Calculated properties

## beta-diniobium carbide in No. 162, +3.38% shear strain between [11-20] and [1-100]
r²SCAN results
mean distance to the nearest neighbour: 2.172 Å
shortest distance from Nb to its first shell of neighbours: 2.164 Å
longest distance from Nb to its first shell of neighbours: 2.234 Å